DFT results

We ran r2SCAN+rVV10 on the (100) surface of AgCu2Al [Pmmn] (6.4 Å film) and found that its surface energy is 1.53 J/m2.
When a neutral In vacancy (site 2 of 2) in InGaAlSb3 [P3m1] (36-atom cell, from the pure elements) is calculated with r2SCAN+D3(BJ)-ATM (remark: doubtful), the formation energy is 2.21 eV.